Relaxed structures from a DFT study of a Ge dangling bond (backed by two Si and one Ge) near the interface of SiO2 on relaxed Si0.5Ge0.5(001)

They can include metastable forms and reference structures, such as a clean host or a free molecule. Learned potentials proposed many of the starting structures, and made any amorphous part.

A reaction's end (Ge47H6NO72Si89, net moment 1 μB), relaxed in r2SCAN:
215
Lattice="11.1006 0 0 0 11.1006 0 0.0499 0.6202 30.3851" pbc="T T T"
O 10.339 5.567 0.07
O 10.953 0.33 0.358
O 5.623 9.296 0.383
Ge 6.682 1.207 0.523
Ge 1.603 7.242 0.483
O 3.619 10.986 0.483
H 2.079 4.331 0.58
Si 4.753 4.784 0.712
Si 6.634 6.312 0.727
Si 0.97 1.445 0.798
Si 9.919 10.247 0.831
Si 9.5 4.444 0.89
Si 2.596 5.354 1.579
Si 5.868 8.319 1.673
Si 2.743 0.327 1.83
Ge 5.653 2.939 1.943
Ge 0.117 8.563 1.946
Si 8.215 0.14 2.057
Ge 10.957 3.017 2.098
Si 8.197 5.649 2.327
Ge 4.222 7.184 3.173
Ge 4.135 1.597 3.307
Si 6.965 9.722 3.322
Si 1.549 9.902 3.301
Ge 9.58 1.554 3.449
Si 1.405 4.328 3.379
Ge 9.738 7.168 3.362
Si 6.941 4.176 3.568
Ge 0.034 0.121 4.691
Si 2.78 2.968 4.741
Ge 5.482 5.68 4.716
Si 2.857 8.515 4.685
Ge 5.527 11.171 4.657
Ge 0.018 5.71 4.753
Si 8.367 8.511 4.776
Si 8.326 2.908 4.928
Ge 1.424 1.54 6.114
Si 4.107 4.333 6.147
Ge 1.462 7.124 6.101
Ge 6.977 7.069 6.105
Si 4.154 9.865 6.122
Si 9.727 9.879 6.133
Ge 6.928 1.453 6.162
Si 9.723 4.333 6.175
Ge 5.54 2.946 7.51
Ge 0.036 2.958 7.529
Si 2.76 5.69 7.523
Si 8.327 5.674 7.526
Ge 0.036 8.518 7.517
Ge 5.577 8.513 7.496
Si 2.783 11.22 7.504
Si 8.345 11.201 7.53
Ge 4.127 1.539 8.908
Ge 9.704 1.534 8.9
Si 1.423 4.325 8.918
Si 6.975 4.3 8.904
Ge 4.147 7.099 8.884
Ge 9.69 7.096 8.899
Si 1.437 9.874 8.92
Si 6.979 9.86 8.908
Si 8.351 2.945 10.281
Si 2.787 2.97 10.291
Ge 5.55 5.674 10.274
Ge 11.088 5.66 10.293
Si 2.798 8.498 10.292
Si 8.318 8.504 10.282
Ge 0.024 11.235 10.31
Ge 5.575 11.238 10.293
Si 9.676 9.86 11.649
Ge 1.442 1.58 11.704
Ge 6.998 1.566 11.697
Si 4.142 4.325 11.675
Si 9.687 4.292 11.691
Ge 1.427 7.059 11.669
Ge 6.955 7.093 11.675
Si 4.165 9.866 11.665
Si 8.304 5.656 13.036
Ge 11.064 8.466 12.997
Si 2.838 11.25 13.036
Ge 0.023 2.99 13.121
Ge 5.594 3.034 13.067
Si 2.763 5.63 13.086
Ge 5.533 8.495 13.086
Si 8.36 11.227 13.065
Si 1.383 9.871 14.274
Ge 4.247 1.569 14.432
Ge 9.7 6.987 14.415
Si 7.016 9.833 14.421
Ge 9.695 1.563 14.48
Si 6.929 4.436 14.519
Ge 4.065 7.077 14.468
Si 1.444 4.306 14.575
Si 2.616 8.508 15.729
Si 8.313 3.024 15.812
Si 8.375 8.447 15.77
Ge 0.071 11.203 15.778
Ge 5.7 11.228 15.82
Si 2.815 2.854 15.907
Ge 0.044 5.729 15.972
Ge 5.501 5.827 15.967
Ge 3.736 10.24 16.873
Si 1.997 0.833 16.982
Si 10.18 9.39 16.953
Si 0.827 7.745 17.093
Si 7.119 1.551 17.158
Ge 9.808 4.149 17.337
Si 4.207 4.255 17.258
Si 6.942 7.306 17.269
H 10.799 3.08 17.819
O 8.35 0.901 18.065
O 7.621 6.188 18.23
O 6.367 8.451 18.313
H 3.924 9.857 18.334
Si 5.485 2.628 18.42
O 3.258 5.065 18.379
O 9.778 9.814 18.5
O 1.813 0.731 18.644
O 1.051 7.654 18.743
O 4.311 1.553 18.832
Si 8.791 5.459 19.069
Si 8.896 10.98 19.192
Si 2.87 1.545 19.567
O 2.196 2.995 19.631
Si 2.338 4.576 19.626
O 0.858 5.196 19.552
O 9.819 6.613 19.594
O 6.172 3.1 19.814
Si 0.317 6.698 19.825
Si 6.537 9.079 19.798
O 7.575 10.312 19.857
O 9.841 0.655 20.275
O 5.092 9.602 20.342
O 8.1 4.778 20.376
Si 6.665 4.206 20.867
O 5.533 5.361 20.918
O 7.05 7.947 20.86
O 3.14 1.018 21.055
O 2.95 4.984 21.056
O 3.866 7.402 21.101
O 0.644 7.174 21.33
Si 4.164 5.886 21.58
Si 4.299 8.887 21.571
Si 10.391 11.39 21.762
O 3.007 9.717 22.041
O 9.873 9.882 21.996
O 0.89 11.383 22.037
Si 2.489 11.245 22.236
O 6.826 3.468 22.283
Si 6.819 7.926 22.467
O 9.725 1.283 22.834
O 5.403 8.685 22.766
Si 0.516 6.928 22.918
O 6.817 6.418 23.029
O 4.172 5.781 23.196
O 10.978 5.487 23.263
O 7.99 8.647 23.264
Si 9.509 9.113 23.357
O 1.948 7.073 23.636
O 10.616 7.987 23.591
O 3.028 0.644 23.678
Si 6.501 3.043 23.802
O 5.091 2.274 23.908
O 9.669 3.503 24.118
Si 9.214 1.982 24.191
O 7.603 1.964 24.283
Si 3.18 6.331 24.357
Si 10.055 4.997 24.496
Si 7.127 5.911 24.542
O 9.509 10.061 24.631
Si 3.987 1.428 24.725
O 6.54 4.405 24.699
O 8.73 5.897 24.706
O 2.702 5.078 25.242
O 3.92 7.407 25.302
O 9.815 1.311 25.538
O 3.068 2.493 25.507
O 6.491 6.97 25.6
O 4.674 11.544 25.829
O 10.87 5.033 25.882
Si 10.121 10.858 25.854
O 0.621 10.606 25.972
Si 3.125 3.909 26.262
Si 5.162 7.582 26.323
O 5.235 9.142 26.764
O 4.573 4.194 26.916
Si 4.487 10.548 27.105
O 9.444 10.321 27.225
O 2.89 10.304 27.288
Si 1.406 10.901 27.362
O 2.125 3.857 27.504
Si 10.597 5.012 27.466
O 1.316 1.38 27.609
O 4.935 6.701 27.667
O 9.1 5.536 27.797
O 10.781 3.503 28.067
Si 5.158 5.142 28.083
O 6.709 4.712 28.191
O 0.547 6.04 28.155
Si 1.152 2.835 28.264
O 4.998 11.164 28.529
O 10.153 8.106 28.644
Si 10.131 9.71 28.557
O 0.607 10.158 28.563
Si 7.967 5.386 28.936
Si 0.09 7.049 29.344
O 4.468 4.952 29.531
O 7.436 6.785 29.613
H 3.66 8.214 29.645
H 7.5 2.341 29.703
H 2.791 9.586 29.668
O 1.576 2.743 29.808
O 9.327 10.295 29.822
O 8.547 4.427 30.125
N 3.109 8.82 30.248
Si 5.117 11.314 30.169

A reaction's end (Ge47H6NO72Si89, net moment 1 μB), relaxed in r2SCAN:
215
Lattice="11.1006 0 0 0 11.1006 0 0.0499 0.6202 30.3851" pbc="T T T"
O 10.452 5.531 0.156
O 10.959 0.377 0.33
O 5.393 9.185 0.403
O 3.536 10.938 0.444
Ge 6.65 1.181 0.549
Ge 1.787 7.374 0.481
Si 4.706 4.783 0.722
Si 0.972 1.479 0.811
Si 6.624 6.3 0.769
Si 9.931 10.293 0.829
Si 9.531 4.447 0.936
Si 5.861 8.31 1.74
Si 2.706 0.305 1.828
Ge 5.617 2.933 1.94
Si 2.852 5.727 1.882
Ge 0.074 8.571 1.941
Si 8.233 0.17 2.062
Ge 10.981 3.032 2.131
Si 8.197 5.648 2.352
Ge 4.226 7.179 3.234
Ge 4.108 1.585 3.299
Si 1.456 4.386 3.326
Si 6.977 9.754 3.322
Si 1.513 9.896 3.302
Ge 9.696 7.198 3.389
Ge 9.597 1.572 3.479
Si 6.928 4.168 3.569
Ge 0.029 0.116 4.71
Si 2.771 2.988 4.725
Ge 0.021 5.729 4.725
Si 2.847 8.536 4.695
Ge 5.52 11.186 4.658
Ge 5.502 5.679 4.753
Si 8.339 8.522 4.809
Si 8.321 2.92 4.939
Ge 1.417 1.56 6.111
Ge 1.455 7.132 6.1
Ge 6.966 7.08 6.139
Si 4.146 9.879 6.125
Ge 6.924 1.461 6.168
Si 4.103 4.332 6.153
Si 9.728 4.356 6.165
Si 9.715 9.886 6.151
Ge 0.028 2.973 7.527
Ge 5.537 2.953 7.518
Si 2.754 5.696 7.522
Si 8.336 5.689 7.532
Ge 0.032 8.524 7.524
Ge 5.556 8.525 7.513
Si 2.779 11.238 7.503
Si 8.336 11.209 7.542
Ge 4.126 1.545 8.914
Ge 9.699 1.548 8.902
Si 1.418 4.334 8.92
Si 6.978 4.311 8.904
Ge 4.133 7.106 8.894
Ge 9.693 7.105 8.911
Si 1.437 9.885 8.919
Si 6.97 9.868 8.916
Si 2.785 2.978 10.292
Si 8.349 2.957 10.287
Ge 5.55 5.684 10.274
Ge 11.09 5.669 10.301
Si 2.79 8.508 10.301
Si 8.315 8.514 10.287
Ge 0.023 11.246 10.309
Ge 5.571 11.246 10.302
Si 9.675 9.872 11.65
Ge 1.442 1.589 11.706
Ge 6.997 1.576 11.702
Si 4.141 4.334 11.674
Si 9.688 4.302 11.696
Ge 1.424 7.069 11.678
Ge 6.954 7.101 11.679
Si 4.163 9.873 11.673
Si 8.305 5.668 13.04
Ge 11.06 8.478 13
Si 2.837 11.258 13.041
Ge 0.025 2.998 13.124
Ge 5.592 3.044 13.068
Si 2.765 5.639 13.088
Ge 5.534 8.503 13.092
Si 8.361 11.237 13.066
Si 1.381 9.88 14.278
Ge 4.25 1.576 14.435
Ge 9.699 7.002 14.42
Si 7.019 9.842 14.425
Ge 9.698 1.571 14.482
Si 6.93 4.444 14.519
Ge 4.067 7.083 14.472
Si 1.447 4.314 14.576
Si 2.617 8.516 15.731
Si 8.314 3.032 15.809
Si 8.381 8.462 15.778
Ge 0.072 11.212 15.784
Ge 5.706 11.237 15.825
Si 2.817 2.86 15.908
Ge 0.047 5.741 15.97
Ge 5.507 5.836 15.968
Ge 3.739 10.247 16.872
Si 2 0.84 16.985
Si 10.185 9.405 16.969
Si 0.83 7.754 17.098
Si 7.131 1.56 17.163
Ge 9.809 4.161 17.329
Si 4.217 4.257 17.252
Si 6.943 7.321 17.268
H 10.796 3.091 17.817
O 8.365 0.927 18.081
O 7.623 6.211 18.239
O 6.364 8.473 18.305
H 3.921 9.862 18.333
Si 5.491 2.63 18.417
O 3.268 5.068 18.374
O 9.793 9.84 18.517
O 1.82 0.732 18.649
O 1.059 7.651 18.748
O 4.322 1.547 18.827
Si 8.794 5.467 19.062
Si 8.905 11.003 19.208
O 0.86 5.179 19.526
Si 2.885 1.541 19.566
O 2.217 2.993 19.637
Si 2.346 4.573 19.614
O 9.828 6.61 19.6
O 6.164 3.1 19.819
Si 0.327 6.68 19.817
Si 6.538 9.101 19.788
O 7.576 10.332 19.858
O 9.833 0.674 20.312
O 5.094 9.621 20.341
O 8.103 4.777 20.367
O 7.054 7.964 20.844
Si 6.664 4.218 20.855
O 5.538 5.379 20.892
O 2.949 4.999 21.044
O 3.16 1.016 21.056
O 3.867 7.417 21.088
O 0.673 7.122 21.328
Si 4.169 5.899 21.556
Si 4.302 8.898 21.565
Si 10.402 11.4 21.79
O 3.006 9.72 22.043
O 9.927 9.874 22.002
O 0.903 11.421 22.053
Si 2.501 11.253 22.238
O 6.819 3.496 22.282
Si 6.83 7.946 22.449
O 5.408 8.689 22.758
O 9.726 1.263 22.89
Si 0.526 6.868 22.911
O 6.851 6.432 23.003
O 4.192 5.786 23.171
O 7.995 8.684 23.243
O 11.006 5.421 23.271
Si 9.534 9.085 23.342
O 10.592 7.911 23.554
O 3.054 0.637 23.682
O 1.945 7.032 23.654
Si 6.493 3.075 23.799
O 5.084 2.305 23.917
Si 9.207 1.962 24.246
O 7.596 2.004 24.285
O 9.746 3.458 24.252
Si 3.207 6.314 24.344
Si 10.092 4.982 24.532
Si 7.153 5.925 24.514
O 9.585 9.996 24.639
Si 4.003 1.425 24.729
O 6.524 4.439 24.693
O 8.749 5.865 24.687
O 2.789 5.056 25.251
O 3.944 7.413 25.27
O 3.069 2.457 25.541
O 9.718 1.242 25.602
O 6.537 7.013 25.558
O 4.721 11.544 25.823
O 10.901 5.134 25.916
Si 10.125 10.808 25.881
O 0.64 10.682 25.994
Si 3.164 3.88 26.281
Si 5.195 7.577 26.279
O 5.226 9.126 26.773
O 4.618 4.107 26.951
Si 4.513 10.558 27.098
O 9.481 10.193 27.23
O 2.905 10.348 27.273
Si 1.417 10.954 27.389
O 2.152 3.885 27.514
Si 10.627 5.082 27.503
O 4.974 6.639 27.589
O 1.335 1.419 27.698
O 9.122 5.59 27.837
O 10.803 3.558 28.072
Si 5.191 5.098 28.086
O 6.74 4.691 28.242
O 0.596 6.077 28.211
Si 1.169 2.896 28.306
O 5.014 11.131 28.544
Si 10.173 9.686 28.604
O 0.647 10.149 28.565
H 2.969 8.917 28.683
O 10.219 8.099 28.812
H 3.6 7.409 28.877
Si 7.991 5.401 28.975
N 3.348 8.265 29.365
O 4.432 5.009 29.514
Si 0.198 7.048 29.462
O 7.424 6.786 29.646
H 7.406 2.305 29.684
H 4.195 8.671 29.76
O 9.342 10.354 29.809
O 1.584 2.856 29.856
O 8.589 4.442 30.152
Si 5.068 11.285 30.195

A reaction's end (Ge47H6NO72Si89, net moment 1 μB), relaxed in r2SCAN:
215
Lattice="11.1006 0 0 0 11.1006 0 0.0499 0.6202 30.3851" pbc="T T T"
O 10.329 5.546 0.108
O 10.868 0.492 0.29
Ge 1.733 7.105 0.423
O 5.625 9.276 0.403
Ge 6.676 1.185 0.521
O 3.604 10.928 0.492
H 1.171 9.509 0.575
Si 4.703 4.76 0.737
Si 0.97 1.49 0.793
Si 6.606 6.29 0.759
Si 9.929 10.337 0.783
Si 9.484 4.43 0.931
Si 5.877 8.313 1.703
Si 2.728 0.319 1.823
Ge 0.335 8.709 1.752
Ge 5.658 2.926 1.926
Si 2.864 5.655 1.946
Si 8.227 0.155 2.062
Ge 10.99 3.046 2.12
Si 8.182 5.648 2.354
Ge 4.223 7.202 3.213
Ge 4.137 1.598 3.285
Ge 9.744 7.18 3.323
Si 6.986 9.729 3.322
Si 1.585 9.941 3.344
Si 1.454 4.353 3.366
Ge 9.604 1.567 3.46
Si 6.925 4.165 3.573
Ge 5.535 11.179 4.647
Ge 0.037 0.122 4.712
Si 2.801 2.972 4.738
Ge 0.035 5.729 4.725
Ge 5.5 5.693 4.738
Si 2.869 8.534 4.72
Si 8.391 8.521 4.768
Si 8.331 2.917 4.93
Ge 1.441 1.548 6.115
Ge 1.467 7.128 6.106
Ge 7.003 7.073 6.107
Si 4.176 9.879 6.133
Si 9.734 9.879 6.146
Ge 6.936 1.454 6.161
Si 4.12 4.338 6.154
Si 9.74 4.346 6.162
Ge 0.047 2.967 7.524
Ge 5.555 2.951 7.513
Si 2.768 5.694 7.526
Si 8.35 5.683 7.525
Ge 0.048 8.522 7.526
Ge 5.598 8.519 7.502
Si 2.799 11.23 7.51
Si 8.351 11.204 7.535
Ge 4.141 1.547 8.915
Ge 9.715 1.54 8.898
Si 1.432 4.33 8.922
Si 6.992 4.307 8.902
Ge 4.16 7.103 8.884
Ge 9.705 7.101 8.908
Si 1.452 9.88 8.923
Si 6.992 9.866 8.918
Si 2.798 2.975 10.295
Si 8.364 2.951 10.283
Ge 5.564 5.679 10.273
Ge 11.101 5.665 10.299
Si 2.811 8.503 10.295
Si 8.331 8.509 10.29
Ge 0.035 11.241 10.311
Ge 5.586 11.243 10.3
Ge 1.453 1.585 11.707
Ge 7.011 1.572 11.701
Si 4.155 4.331 11.676
Si 9.699 4.296 11.695
Ge 1.44 7.064 11.673
Ge 6.966 7.097 11.679
Si 4.177 9.87 11.671
Si 9.69 9.866 11.653
Si 8.316 5.66 13.039
Ge 11.076 8.471 13.001
Si 2.848 11.253 13.04
Ge 0.034 2.994 13.125
Ge 5.605 3.038 13.069
Si 2.776 5.635 13.09
Ge 5.544 8.498 13.091
Si 8.372 11.232 13.068
Si 1.394 9.875 14.28
Ge 4.258 1.573 14.433
Ge 9.71 6.992 14.42
Si 7.027 9.837 14.425
Ge 9.706 1.567 14.485
Si 6.941 4.44 14.522
Ge 4.076 7.08 14.473
Si 1.455 4.31 14.578
Si 2.627 8.511 15.735
Si 8.322 3.028 15.815
Si 8.384 8.451 15.775
Ge 0.081 11.206 15.784
Ge 5.711 11.232 15.821
Si 2.825 2.856 15.908
Ge 0.054 5.733 15.977
Ge 5.513 5.831 15.97
Ge 3.748 10.244 16.876
Si 2.008 0.836 16.986
Si 10.19 9.393 16.959
Si 0.838 7.748 17.101
Si 7.128 1.555 17.16
Ge 9.816 4.153 17.341
Si 4.218 4.256 17.256
Si 6.949 7.311 17.275
H 10.806 3.082 17.823
O 8.361 0.906 18.066
O 7.628 6.193 18.237
O 6.372 8.455 18.32
H 3.937 9.861 18.336
Si 5.493 2.63 18.421
O 3.268 5.07 18.373
O 9.785 9.818 18.505
O 1.826 0.731 18.649
O 4.325 1.551 18.842
O 1.06 7.656 18.752
Si 8.799 5.462 19.073
Si 8.904 10.985 19.194
O 0.865 5.191 19.54
Si 2.882 1.546 19.572
O 2.211 2.999 19.627
Si 2.348 4.579 19.618
O 9.828 6.613 19.599
O 6.176 3.112 19.813
Si 0.326 6.692 19.827
Si 6.541 9.088 19.803
O 7.58 10.321 19.858
O 9.847 0.659 20.279
O 5.096 9.615 20.347
O 8.107 4.783 20.383
Si 6.666 4.219 20.865
O 5.54 5.38 20.91
O 7.053 7.961 20.87
O 2.957 4.994 21.048
O 3.142 1.028 21.065
O 3.868 7.415 21.1
O 0.657 7.145 21.338
Si 4.169 5.899 21.573
Si 4.3 8.9 21.573
Si 10.392 11.385 21.765
O 3.003 9.725 22.04
O 9.896 9.864 21.979
O 0.889 11.399 22.052
Si 2.489 11.253 22.245
O 6.81 3.485 22.285
Si 6.819 7.946 22.477
O 9.7 1.257 22.841
O 5.399 8.7 22.772
Si 0.521 6.904 22.926
O 6.817 6.437 23.04
O 4.178 5.789 23.188
O 11 5.46 23.289
O 7.989 8.676 23.271
Si 9.521 9.105 23.343
O 1.949 7.071 23.649
O 10.599 7.953 23.577
O 3.032 0.641 23.689
Si 6.482 3.056 23.801
O 5.065 2.302 23.914
O 9.642 3.49 24.099
Si 9.182 1.97 24.187
O 7.571 1.96 24.272
Si 3.184 6.319 24.355
Si 10.045 4.974 24.5
Si 7.129 5.916 24.547
O 9.569 10.059 24.61
Si 3.989 1.426 24.737
O 6.534 4.413 24.704
O 8.732 5.893 24.701
O 2.705 5.049 25.215
O 3.924 7.379 25.319
O 9.763 1.309 25.548
O 3.062 2.466 25.546
O 6.5 6.967 25.616
Si 10.132 10.866 25.847
O 4.705 11.545 25.827
O 10.828 4.981 25.904
O 0.642 10.699 25.964
Si 3.108 3.902 26.266
Si 5.168 7.571 26.335
O 5.238 9.134 26.763
O 4.543 4.199 26.944
Si 4.504 10.548 27.102
O 9.467 10.266 27.197
O 2.904 10.319 27.264
Si 1.427 10.928 27.364
O 2.082 3.882 27.486
Si 10.546 4.974 27.487
O 1.355 1.388 27.71
O 4.942 6.7 27.687
O 9.042 5.486 27.818
O 10.761 3.478 28.106
Si 5.108 5.14 28.126
O 0.491 6.016 28.162
Si 1.155 2.863 28.303
O 6.644 4.671 28.292
Si 10.152 9.699 28.55
O 0.627 10.127 28.521
O 5.007 11.148 28.536
O 10.166 8.102 28.72
Si 7.929 5.352 28.984
Si 0.081 7.006 29.379
H 2.867 9.321 29.396
H 3.749 7.953 29.463
O 4.353 4.992 29.552
O 7.417 6.762 29.647
H 7.488 2.307 29.691
O 1.61 2.856 29.846
O 9.351 10.341 29.789
N 3.213 8.608 30.027
O 8.537 4.402 30.167
Si 5.107 11.281 30.179

A reaction's end (Ge47H6NO72Si89, net moment 1 μB), relaxed in r2SCAN:
215
Lattice="11.1006 0 0 0 11.1006 0 0.0499 0.6202 30.3851" pbc="T T T"
O 10.445 5.533 0.155
O 10.958 0.376 0.328
O 5.391 9.184 0.4
O 3.535 10.937 0.443
Ge 6.647 1.18 0.548
Ge 1.784 7.372 0.48
Si 4.704 4.782 0.72
Si 0.97 1.478 0.809
Si 6.622 6.297 0.768
Si 9.931 10.291 0.825
Si 9.528 4.446 0.936
Si 5.859 8.308 1.737
Si 2.704 0.303 1.827
Ge 5.613 2.931 1.938
Si 2.85 5.725 1.881
Ge 0.071 8.569 1.938
Si 8.231 0.167 2.058
Ge 10.98 3.03 2.129
Si 8.194 5.645 2.352
Ge 4.223 7.178 3.232
Ge 4.105 1.582 3.297
Si 1.454 4.384 3.325
Si 6.975 9.751 3.32
Si 1.51 9.893 3.3
Ge 9.694 7.195 3.387
Ge 9.595 1.569 3.476
Si 6.924 4.165 3.568
Ge 0.026 0.112 4.707
Si 2.768 2.986 4.724
Ge 0.018 5.726 4.724
Si 2.845 8.533 4.694
Ge 5.517 11.183 4.656
Ge 5.498 5.676 4.752
Si 8.336 8.519 4.806
Si 8.318 2.916 4.936
Ge 1.414 1.556 6.109
Ge 1.452 7.128 6.098
Ge 6.962 7.077 6.137
Si 4.143 9.876 6.123
Si 9.711 9.882 6.148
Ge 6.921 1.457 6.166
Si 4.1 4.329 6.152
Si 9.725 4.352 6.163
Ge 5.535 2.949 7.516
Ge 0.024 2.97 7.525
Si 2.751 5.692 7.521
Si 8.333 5.686 7.529
Ge 0.028 8.52 7.522
Ge 5.552 8.522 7.511
Si 2.776 11.234 7.501
Si 8.333 11.205 7.54
Ge 4.122 1.542 8.912
Ge 9.696 1.544 8.9
Si 1.414 4.33 8.918
Si 6.974 4.307 8.902
Ge 4.13 7.102 8.892
Ge 9.69 7.101 8.909
Si 1.434 9.881 8.917
Si 6.967 9.864 8.914
Si 2.782 2.975 10.289
Si 8.346 2.953 10.285
Ge 5.547 5.681 10.272
Ge 11.087 5.666 10.299
Si 2.787 8.504 10.299
Si 8.312 8.511 10.285
Ge 0.02 11.243 10.307
Ge 5.568 11.243 10.3
Si 9.672 9.869 11.648
Ge 1.439 1.585 11.704
Ge 6.994 1.573 11.7
Si 4.138 4.331 11.672
Si 9.685 4.299 11.694
Ge 1.421 7.066 11.676
Ge 6.951 7.098 11.677
Si 4.16 9.87 11.671
Si 8.303 5.665 13.038
Ge 11.058 8.476 12.998
Si 2.835 11.256 13.039
Ge 0.022 2.996 13.122
Ge 5.589 3.041 13.066
Si 2.763 5.637 13.086
Ge 5.531 8.5 13.09
Si 8.358 11.235 13.064
Si 1.379 9.877 14.276
Ge 4.248 1.574 14.433
Ge 9.697 6.999 14.417
Si 7.017 9.84 14.423
Ge 9.696 1.568 14.479
Si 6.928 4.442 14.516
Ge 4.064 7.081 14.47
Si 1.445 4.312 14.574
Si 2.616 8.514 15.729
Si 8.313 3.031 15.806
Si 8.379 8.461 15.776
Ge 0.071 11.211 15.782
Ge 5.705 11.236 15.823
Si 2.816 2.86 15.906
Ge 0.046 5.74 15.968
Ge 5.505 5.834 15.966
Ge 3.738 10.246 16.87
Si 1.999 0.839 16.983
Si 10.183 9.404 16.966
Si 0.829 7.753 17.096
Si 7.13 1.559 17.16
Si 4.215 4.257 17.25
Ge 9.807 4.16 17.327
Si 6.942 7.32 17.265
H 10.795 3.091 17.815
O 8.364 0.926 18.079
O 7.623 6.212 18.238
O 6.363 8.473 18.301
H 3.92 9.861 18.331
Si 5.491 2.63 18.414
O 3.267 5.066 18.373
O 9.791 9.839 18.515
O 1.82 0.732 18.647
O 1.059 7.65 18.746
O 4.322 1.548 18.823
Si 8.794 5.467 19.06
Si 8.904 11.002 19.206
O 0.86 5.178 19.524
Si 2.885 1.541 19.564
O 2.216 2.992 19.637
Si 2.345 4.573 19.613
O 9.828 6.609 19.599
O 6.163 3.1 19.817
Si 0.327 6.68 19.815
Si 6.536 9.101 19.785
O 7.575 10.332 19.855
O 9.833 0.673 20.309
O 5.092 9.621 20.338
O 8.102 4.777 20.364
O 7.053 7.964 20.84
Si 6.664 4.217 20.853
O 5.537 5.379 20.891
O 2.949 4.999 21.043
O 3.163 1.016 21.053
O 3.866 7.417 21.087
O 0.674 7.12 21.327
Si 4.168 5.899 21.554
Si 4.301 8.898 21.562
Si 10.403 11.4 21.786
O 3.005 9.72 22.041
O 9.934 9.872 21.998
O 0.905 11.425 22.049
Si 2.502 11.254 22.236
O 6.82 3.496 22.279
Si 6.83 7.947 22.446
O 5.407 8.69 22.755
O 9.724 1.258 22.887
Si 0.528 6.868 22.91
O 6.853 6.435 23
O 4.19 5.785 23.17
O 7.994 8.69 23.237
O 11.013 5.419 23.272
Si 9.536 9.085 23.338
O 10.588 7.906 23.551
O 3.054 0.638 23.68
O 1.946 7.038 23.654
Si 6.493 3.075 23.797
O 5.085 2.306 23.914
Si 9.207 1.961 24.243
O 9.75 3.455 24.245
O 7.597 2.005 24.284
Si 3.207 6.316 24.343
Si 10.095 4.98 24.53
Si 7.155 5.925 24.511
O 9.589 9.994 24.635
Si 4.003 1.427 24.727
O 6.524 4.44 24.69
O 8.751 5.862 24.682
O 2.785 5.059 25.251
O 3.949 7.412 25.269
O 3.069 2.46 25.537
O 9.718 1.24 25.599
O 6.542 7.013 25.556
O 4.721 11.547 25.822
O 10.9 5.129 25.917
Si 10.126 10.807 25.877
O 0.641 10.684 25.991
Si 3.163 3.883 26.279
Si 5.199 7.578 26.277
O 5.229 9.128 26.77
O 4.617 4.111 26.948
Si 4.514 10.558 27.095
O 9.482 10.19 27.226
O 2.906 10.345 27.268
Si 1.419 10.952 27.386
O 2.151 3.884 27.511
Si 10.625 5.076 27.503
O 4.979 6.642 27.588
O 1.34 1.416 27.698
O 9.12 5.583 27.836
O 10.803 3.552 28.071
Si 5.19 5.099 28.085
O 6.737 4.687 28.244
O 0.594 6.071 28.213
Si 1.17 2.893 28.304
O 5.012 11.132 28.542
Si 10.174 9.684 28.6
O 0.648 10.146 28.561
H 2.968 8.914 28.682
O 10.219 8.097 28.806
H 3.598 7.406 28.875
Si 7.989 5.396 28.976
N 3.347 8.262 29.363
O 4.428 5.012 29.512
Si 0.195 7.046 29.461
O 7.423 6.783 29.645
H 7.401 2.304 29.681
H 4.193 8.668 29.758
O 9.343 10.351 29.805
O 1.584 2.856 29.855
O 8.588 4.438 30.153
Si 5.067 11.284 30.193
